DFT results

[HSE06 ΔSCF on r2SCAN+rVV10 geometries] clean (111) surface of Cu₂O, surface Cu atom (bonded to O, and to Br of the adsorbate; 0.6 Å below the adsorbate-free surface's top heavy atom) beside reacted HBr (split into Br (on Cu) and H (on O)), coverage 0.81 per nm² (remark: its lab check passed, but had no case like this; another termination may be more stable; the surface is metastable, as it has a lower form; includes a rearrangement of the slab; other products may be lower; less sure for a transition metal in a compound): Cu 2p3/2 core-level shift with respect to the substrate line = 0.20 eV